Relaxed structures from a DFT study of an O vacancy near the interface of amorphous La2O3 on amorphous HfO2

They can include metastable forms and reference structures, such as a clean host or a free molecule. Learned potentials proposed many of the starting structures, and made any amorphous part.

A periodic cell (Hf40La36O133, charge -1, net moment 1 μB), relaxed in HSE06:
209
Lattice="11 0 0 0 11 0 0 0 24.8596" pbc="T T T"
La 1.958 9.194 0.08
La 1.196 4.677 0.285
O 4.409 6.143 0.311
Hf 9.673 7.13 0.344
O 8.284 2.177 0.366
O 0.585 7.397 0.863
La 7.589 10.53 0.87
O 0.688 10.833 0.889
La 4.413 1.943 1.093
La 7.627 4.35 1.439
O 0.32 3.019 1.496
O 8.859 8.529 1.452
O 5.902 8.55 1.587
O 9.525 5.639 1.722
O 2.88 8.598 2.046
O 6.04 0.582 2.261
O 3.793 3.762 2.393
La 4.044 5.957 2.827
La 0.801 0.787 2.974
O 6.397 5.703 3.044
O 3.286 0.819 3.156
La 4.574 9.766 3.211
La 0.809 7.957 3.302
La 7.715 7.698 3.408
O 9.553 0.201 3.479
O 8.174 3.476 3.529
La 10.648 4.26 3.671
O 1.598 5.867 3.701
La 7.601 1.245 3.997
O 1.031 2.586 4.53
La 3.508 2.748 4.545
O 9.752 7.858 4.464
O 6.605 9.368 4.502
O 1.119 9.996 4.464
O 4.293 4.95 5.02
O 3.88 8.232 5.017
La 6.61 4.534 5.212
O 5.82 2.284 5.265
La 9.899 10.068 5.673
O 10.086 4.371 5.849
O 7.335 6.653 5.802
O 8.44 0.854 6.175
La 2.672 10.441 6.212
La 2.634 6.393 6.341
O 0.694 7.601 6.547
La 5.707 8.256 6.525
La 9.619 6.551 6.62
O 2.873 1.928 6.74
La 0.558 2.635 6.902
O 5.085 10.469 7.122
O 0.6 10.849 7.155
La 6.577 1.239 7.408
O 1.714 4.527 7.642
O 9.141 8.805 7.661
O 3.047 8.733 7.83
O 4.313 5.841 7.908
O 6.458 3.505 8.031
La 3.924 3.5 8.294
La 0.651 8.852 8.534
O 9.63 5.926 8.902
O 5.918 8.17 9.084
O 0.509 2.371 9.317
La 4.347 9.98 9.362
O 7.447 0.275 9.515
O 4.453 1.361 9.591
La 7.73 4.798 9.599
La 8.054 8.997 9.675
La 0.581 4.921 9.906
La 3.969 6.645 9.982
O 1.703 7.098 10.006
O 2.093 10.33 10.024
La 9.716 1.016 10.218
O 2.897 4.071 10.366
O 10.246 9.642 10.369
O 9.144 3.373 10.579
La 2.134 1.437 10.724
O 5.901 4.088 11.157
La 6.119 1.792 11.322
O 3.922 8.588 11.556
O 7.837 5.964 11.741
La 1.324 8.854 11.764
O 8.344 1.19 12.149
O 0.082 1.347 12.213
O 4.436 5.914 12.327
O 7.66 9.552 12.326
O 3.838 1.686 12.384
O 0.929 4.67 12.399
O 10.787 7.135 12.361
La 3.153 3.961 12.761
Hf 6.377 5.162 12.846
La 9.613 3.226 12.902
La 8.669 7.686 13.106
O 2.027 10.727 13.213
Hf 4.241 7.714 13.328
O 7.203 3.32 13.371
O 6.016 0.779 13.6
O 2.233 7.479 13.552
Hf 8.039 10.98 13.646
O 6.234 7.208 13.678
Hf 0.727 6.179 13.805
Hf 3.851 0.388 14.008
Hf 0.398 0.57 14.148
O 9.861 9.88 14.122
O 4.395 9.453 14.413
O 5.202 4.381 14.475
O 9.579 1.506 14.558
O 1.329 2.275 14.608
O 10.585 4.573 14.703
O 7.889 5.832 14.815
O 2.382 5.035 14.865
Hf 6.281 2.465 14.97
O 10.301 7.24 15.019
O 4.193 1.994 15.087
O 7.641 8.973 15.433
O 4.453 7.063 15.468
O 7.48 0.783 15.675
Hf 6.562 7.13 15.753
Hf 1.126 3.712 15.944
O 2.706 10.874 15.902
O 8.054 3.33 16.076
Hf 4.119 4.902 16.128
Hf 9.383 5.437 16.141
Hf 9.714 8.936 16.082
O 10.98 10.994 16.188
Hf 3.939 9.114 16.411
O 5.108 0.02 16.486
Hf 9.273 1.451 16.726
O 5.438 3.042 16.874
O 2.899 3.433 16.858
O 0.396 5.664 16.879
O 8.66 7.177 17.024
Hf 6.821 10.263 17.045
O 10.69 2.932 17.137
Hf 3.76 1.522 17.176
O 5.925 5.587 17.2
O 2.229 8.368 17.181
O 5.745 8.459 17.201
O 8.814 10.426 17.415
O 3.348 6.045 17.645
Hf 1.419 10.325 17.569
O 10.853 8.901 17.734
Hf 7.093 3.685 17.872
O 1.85 1.372 18.032
O 8.759 4.882 18.043
O 7.84 1.822 18.206
Hf 1.42 6.606 18.29
O 3.475 10.306 18.264
O 10.075 1.094 18.933
O 1.433 4.502 19.003
Hf 4.834 6.279 18.991
O 6.225 10.306 18.985
Hf 0.594 2.625 19.142
O 4.603 1.676 19.153
Hf 8.878 6.521 19.186
O 8.485 8.491 19.178
Hf 9.802 10.046 19.377
O 6.849 6.52 19.621
O 10.856 6.912 19.648
O 0.909 10.323 19.563
O 4.468 4.567 19.846
O 7.03 3.449 19.867
Hf 4.45 10.77 19.96
O 2.719 6.641 20.081
O 4.795 7.949 20.142
Hf 6.742 8.651 20.168
Hf 8.49 1.866 20.333
O 9.983 3.269 20.314
O 1.734 2.597 20.835
Hf 5.284 2.832 20.783
Hf 2.44 4.672 20.818
O 10.282 9.044 21.219
O 3.097 9.668 21.161
O 9.063 5.824 21.299
O 5.728 9.971 21.42
O 0.654 5.197 21.515
Hf 1.137 9.973 21.475
O 6.759 1.649 21.596
O 4.138 1.059 21.678
Hf 3.583 7.664 21.842
O 7.566 7.894 21.839
Hf 10.814 7.012 21.925
O 3.742 3.502 22.021
Hf 10.111 4.042 22.278
O 6.135 4.197 22.321
O 9.085 2.222 22.407
O 1.511 8.13 22.414
Hf 7.359 5.924 22.526
Hf 8.58 9.539 22.497
O 2.994 5.843 22.583
O 5.383 6.646 22.725
O 1.129 0.422 22.764
Hf 2.5 2.003 22.817
Hf 4.997 10.694 23.136
O 0.643 3.118 23.369
O 9.73 8.092 23.383
Hf 7.271 2.553 23.477
O 8.403 4.388 23.46
Hf 4.511 4.762 23.61
O 10.61 5.738 23.671
O 4.091 8.801 23.65
O 6.657 9.421 23.855
O 9.024 10.77 23.924
O 3.391 0.583 24.161
O 6.069 0.986 24.188
O 3.077 3.382 24.374
O 7.425 6.617 24.476
La 10.473 1.414 24.55
Hf 5.675 7.724 24.654
O 5.864 3.628 24.781

A periodic cell (Hf40La36O133, charge -1, net moment 1 μB), relaxed in HSE06:
209
Lattice="11 0 0 0 11 0 0 0 24.8596" pbc="T T T"
La 1.968 9.201 0.098
La 1.204 4.704 0.28
O 4.415 6.15 0.332
O 8.281 2.189 0.388
Hf 9.673 7.137 0.359
O 0.581 7.415 0.883
La 7.592 10.559 0.891
O 0.693 10.852 0.878
La 4.408 1.945 1.096
O 8.848 8.547 1.449
O 0.326 3.039 1.499
La 7.61 4.37 1.458
O 5.9 8.562 1.612
O 9.51 5.654 1.739
O 2.881 8.611 2.061
O 6.038 0.594 2.278
O 3.837 3.765 2.409
La 4.046 5.969 2.846
La 0.798 0.793 2.971
O 3.281 0.83 3.147
O 6.398 5.72 3.062
La 4.577 9.779 3.226
La 0.823 7.961 3.328
La 7.717 7.712 3.412
O 9.546 0.208 3.469
O 8.168 3.49 3.539
La 10.651 4.268 3.662
O 1.602 5.859 3.689
La 7.604 1.262 4.003
O 1.031 2.589 4.524
La 3.509 2.754 4.544
O 9.754 7.869 4.463
O 6.607 9.376 4.519
O 1.12 10.012 4.471
O 4.291 4.955 5.039
O 3.883 8.219 5.009
La 6.607 4.54 5.227
O 5.815 2.288 5.269
La 9.896 10.077 5.676
O 10.09 4.377 5.846
O 7.339 6.657 5.813
O 8.445 0.869 6.179
La 2.667 10.451 6.223
La 2.643 6.401 6.361
O 0.699 7.608 6.53
La 5.707 8.256 6.525
La 9.623 6.555 6.616
O 2.869 1.928 6.74
La 0.552 2.645 6.891
O 5.078 10.463 7.125
O 0.597 10.848 7.165
La 6.566 1.237 7.405
O 1.712 4.531 7.643
O 9.15 8.81 7.651
O 3.047 8.722 7.821
O 4.315 5.83 7.927
O 6.458 3.505 8.029
La 3.92 3.5 8.292
La 0.648 8.847 8.531
O 9.63 5.936 8.899
O 5.919 8.157 9.086
O 0.509 2.374 9.295
La 4.346 9.957 9.366
O 7.447 0.276 9.49
O 4.451 1.35 9.582
La 7.723 4.81 9.589
La 8.05 9.007 9.665
La 0.575 4.912 9.904
La 3.971 6.617 10.009
O 1.704 7.084 10.007
O 2.095 10.31 10.018
La 9.717 1.026 10.184
O 2.888 4.054 10.373
O 10.245 9.642 10.363
O 9.153 3.386 10.559
La 2.141 1.432 10.694
O 5.888 4.103 11.137
La 6.104 1.804 11.304
O 3.914 8.563 11.563
O 7.839 5.936 11.748
La 1.317 8.827 11.758
O 8.332 1.185 12.101
O 0.093 1.377 12.165
O 7.625 9.532 12.269
O 3.826 1.685 12.379
O 0.915 4.648 12.408
O 4.415 5.893 12.355
O 10.781 7.105 12.357
La 3.134 3.935 12.787
Hf 6.362 5.153 12.848
La 9.593 3.249 12.878
La 8.66 7.676 13.079
O 2.036 10.721 13.187
O 7.182 3.304 13.342
Hf 4.23 7.704 13.347
O 6.005 0.762 13.577
O 2.219 7.462 13.558
Hf 8.021 10.957 13.581
O 6.227 7.204 13.673
Hf 0.725 6.152 13.808
Hf 3.854 0.381 14.009
O 9.836 9.863 14.021
Hf 0.406 0.574 14.071
O 4.38 9.443 14.427
O 9.565 1.491 14.473
O 5.209 4.371 14.495
O 1.292 2.268 14.642
O 10.59 4.55 14.734
O 7.883 5.819 14.794
O 2.366 5.015 14.888
Hf 6.275 2.45 14.959
O 10.294 7.228 15.007
O 4.198 1.995 15.08
O 7.644 8.977 15.405
O 4.449 7.039 15.472
O 7.482 0.754 15.646
Hf 6.562 7.12 15.753
O 2.727 10.91 15.899
O 8.078 3.281 16.025
Hf 1.117 3.698 16.011
Hf 9.727 8.953 16.027
Hf 4.112 4.918 16.135
Hf 9.386 5.487 16.121
O 10.968 10.906 16.05
Hf 3.926 9.14 16.437
O 5.138 0.02 16.485
Hf 9.305 1.407 16.569
O 5.503 2.968 16.894
O 2.922 3.42 16.867
O 0.386 5.649 16.912
O 8.617 7.2 17.002
Hf 6.842 10.24 17.022
Hf 3.766 1.507 17.187
O 10.715 2.793 17.201
O 5.925 5.568 17.199
O 2.238 8.354 17.191
O 5.748 8.454 17.195
O 8.853 10.463 17.407
Hf 1.387 10.351 17.56
O 3.341 6.04 17.665
O 10.848 8.805 17.668
Hf 7.173 3.621 17.849
O 8.763 4.902 18.004
O 1.848 1.367 18.092
O 8.134 1.86 18.242
Hf 1.415 6.659 18.299
O 3.502 10.326 18.262
O 1.418 4.502 19.034
Hf 4.854 6.285 18.985
O 6.239 10.329 18.964
O 4.61 1.683 19.165
Hf 0.558 2.604 19.232
Hf 8.879 6.525 19.183
O 8.517 8.497 19.192
Hf 9.933 10.005 19.293
O 6.868 6.543 19.612
O 1.046 10.074 19.562
O 10.226 1.001 19.743
O 10.849 6.978 19.688
O 7.009 3.412 19.837
O 4.467 4.598 19.872
Hf 4.468 10.784 19.96
O 2.716 6.678 20.092
O 4.824 7.962 20.144
Hf 6.768 8.693 20.152
O 9.922 3.416 20.311
Hf 8.478 1.894 20.411
Hf 5.271 2.849 20.793
Hf 2.435 4.702 20.817
O 1.729 2.636 20.879
O 9.061 5.883 21.315
O 10.294 9.211 21.298
O 3.184 9.692 21.257
O 5.772 10.01 21.42
O 0.662 5.251 21.541
Hf 1.206 9.969 21.491
O 6.743 1.686 21.648
O 4.14 1.087 21.678
O 7.537 7.915 21.838
Hf 10.809 7.054 21.927
Hf 3.615 7.665 21.853
O 3.74 3.527 22.033
Hf 10.117 4.079 22.275
O 6.137 4.229 22.32
O 9.111 2.227 22.429
O 1.528 8.145 22.429
Hf 7.359 5.945 22.539
O 3 5.862 22.605
Hf 8.529 9.529 22.566
O 1.107 0.478 22.715
O 5.384 6.666 22.744
Hf 2.498 2.028 22.825
Hf 4.985 10.702 23.13
O 0.646 3.154 23.383
O 9.706 8.085 23.388
Hf 7.264 2.568 23.505
O 8.405 4.4 23.454
Hf 4.512 4.779 23.614
O 10.61 5.766 23.685
O 4.108 8.808 23.682
O 6.667 9.426 23.877
O 9.014 10.805 23.925
O 3.374 0.585 24.154
O 6.056 0.986 24.205
O 3.083 3.398 24.391
O 7.422 6.622 24.493
La 10.48 1.445 24.553
Hf 5.674 7.733 24.682
O 5.869 3.635 24.78

A periodic cell (Hf40La36O133, charge -2), relaxed in HSE06:
209
Lattice="11 0 0 0 11 0 0 0 24.8596" pbc="T T T"
La 1.807 9.248 0.009
La 1.214 4.723 0.243
O 4.22 6.082 0.296
Hf 9.623 7.186 0.322
O 8.257 2.201 0.36
La 7.641 10.646 0.841
O 0.529 7.408 0.898
O 0.495 10.865 0.865
La 4.417 1.96 1.091
La 7.648 4.332 1.443
O 8.748 8.575 1.411
O 0.307 3.085 1.462
O 9.457 5.725 1.747
O 5.628 8.089 1.823
O 2.714 8.826 2.017
O 6.021 0.528 2.245
O 3.858 3.753 2.417
La 4.125 5.967 2.825
La 0.803 0.763 2.954
O 6.44 5.597 3.098
O 3.272 0.845 3.169
La 4.533 9.746 3.187
La 0.827 7.951 3.308
La 7.696 7.657 3.39
O 9.556 0.206 3.51
O 8.21 3.411 3.525
La 10.649 4.255 3.654
O 1.624 5.863 3.72
La 7.581 1.203 4.014
O 1.017 2.578 4.515
La 3.5 2.764 4.54
O 9.746 7.867 4.457
O 6.598 9.35 4.495
O 1.101 10.013 4.489
O 3.856 8.221 4.986
O 4.318 4.949 5.05
La 6.639 4.498 5.23
O 5.814 2.262 5.279
La 9.901 10.058 5.668
O 10.074 4.37 5.839
O 7.331 6.645 5.809
O 8.429 0.84 6.191
La 2.663 10.462 6.213
La 2.635 6.383 6.324
O 0.693 7.591 6.546
La 5.703 8.255 6.496
La 9.617 6.55 6.614
O 2.858 1.921 6.742
La 0.547 2.634 6.895
O 5.092 10.46 7.12
O 0.595 10.847 7.174
La 6.573 1.23 7.426
O 1.711 4.516 7.63
O 9.148 8.789 7.673
O 3.045 8.743 7.816
O 4.3 5.83 7.918
O 6.466 3.504 8.031
La 3.925 3.497 8.281
La 0.657 8.843 8.533
O 9.647 5.904 8.898
O 5.923 8.158 9.078
O 0.52 2.37 9.317
La 4.349 9.964 9.356
O 7.459 0.263 9.522
O 4.47 1.347 9.584
La 7.743 4.786 9.604
La 8.055 8.987 9.68
La 0.601 4.916 9.908
La 3.989 6.627 9.993
O 1.723 7.089 10.004
O 2.1 10.323 10.028
La 9.734 0.999 10.221
O 2.919 4.068 10.358
O 10.254 9.621 10.374
O 9.143 3.349 10.579
La 2.15 1.434 10.722
O 5.924 4.076 11.169
La 6.141 1.781 11.328
O 3.941 8.575 11.56
O 7.859 5.954 11.738
La 1.345 8.838 11.77
O 8.36 1.168 12.151
O 0.101 1.339 12.201
O 4.465 5.905 12.335
O 7.67 9.535 12.325
O 3.854 1.68 12.379
O 0.962 4.657 12.397
O 10.817 7.112 12.358
La 3.181 3.952 12.774
La 9.631 3.207 12.905
Hf 6.406 5.154 12.862
La 8.698 7.675 13.1
O 2.045 10.717 13.204
Hf 4.27 7.704 13.339
O 7.225 3.304 13.377
O 6.031 0.768 13.595
O 2.259 7.467 13.558
O 6.266 7.201 13.68
Hf 8.054 10.959 13.655
Hf 0.751 6.162 13.815
Hf 3.869 0.381 14.006
Hf 0.417 0.558 14.145
O 9.884 9.863 14.096
O 4.425 9.451 14.408
O 5.229 4.378 14.482
O 9.598 1.486 14.551
O 1.349 2.263 14.603
O 10.604 4.554 14.691
O 7.912 5.809 14.808
O 2.413 5.023 14.862
Hf 6.302 2.45 14.978
O 10.317 7.228 15.008
O 4.22 1.985 15.085
O 7.665 8.976 15.424
O 4.494 7.064 15.473
O 7.494 0.774 15.675
Hf 6.61 7.135 15.761
O 2.744 10.872 15.886
Hf 1.158 3.7 15.951
O 8.082 3.316 16.084
Hf 4.158 4.903 16.147
Hf 9.404 5.407 16.142
Hf 9.74 8.93 16.07
O 0.007 10.951 16.16
Hf 3.979 9.122 16.411
O 5.144 0.02 16.497
Hf 9.275 1.46 16.735
O 0.433 5.652 16.833
O 5.456 3.052 16.871
O 2.935 3.433 16.854
O 8.658 7.158 17.001
O 10.688 2.953 17.114
Hf 6.842 10.267 17.1
Hf 3.777 1.511 17.184
O 5.961 5.601 17.239
O 2.27 8.368 17.163
O 5.778 8.465 17.206
O 8.845 10.412 17.389
Hf 1.442 10.309 17.548
O 3.381 6.048 17.646
O 10.889 8.848 17.712
Hf 7.106 3.675 17.887
O 1.85 1.383 17.98
O 8.76 4.884 18.048
O 7.81 1.786 18.205
Hf 1.429 6.612 18.259
O 3.494 10.332 18.259
O 10.07 1.106 18.837
O 1.444 4.475 18.976
Hf 4.85 6.311 19.017
O 6.216 10.302 19.029
Hf 0.598 2.606 19.136
O 8.459 8.49 19.148
O 4.596 1.681 19.163
Hf 8.874 6.534 19.186
Hf 9.809 10.063 19.343
O 0.936 10.348 19.51
O 10.857 6.819 19.578
O 4.475 4.586 19.844
O 6.858 6.538 19.77
O 7.032 3.467 19.862
O 2.721 6.646 20.045
Hf 4.444 10.77 20.002
O 4.806 7.987 20.164
O 9.984 3.249 20.307
Hf 6.785 8.695 20.259
Hf 8.521 1.811 20.36
O 1.735 2.575 20.822
Hf 5.291 2.843 20.773
Hf 2.445 4.67 20.786
O 10.354 8.881 21.062
O 3.062 9.697 21.13
O 9.064 5.881 21.314
Hf 1.085 10.007 21.428
O 0.656 5.185 21.502
O 5.692 9.979 21.511
O 6.77 1.659 21.566
O 4.116 1.072 21.704
Hf 3.558 7.698 21.843
Hf 10.859 7.005 21.921
O 3.728 3.506 22.002
O 7.627 8.047 21.983
Hf 10.077 4.08 22.258
O 6.123 4.213 22.309
Hf 8.861 9.659 22.313
O 9.052 2.288 22.413
O 1.519 8.146 22.365
O 2.984 5.846 22.537
Hf 7.338 5.995 22.525
O 1.145 0.388 22.816
Hf 2.492 1.991 22.805
O 5.368 6.664 22.765
Hf 4.931 10.671 23.227
O 0.62 3.15 23.339
O 9.935 8.251 23.413
Hf 7.232 2.593 23.45
O 8.371 4.45 23.454
Hf 4.48 4.753 23.584
O 10.58 5.777 23.666
O 3.952 8.745 23.654
O 8.854 10.887 23.794
O 6.012 1.076 24.149
O 3.341 0.578 24.22
O 6.294 9.489 24.262
O 3.062 3.361 24.358
La 10.436 1.469 24.493
O 7.389 6.675 24.484
Hf 5.553 7.672 24.733
O 5.855 3.684 24.784
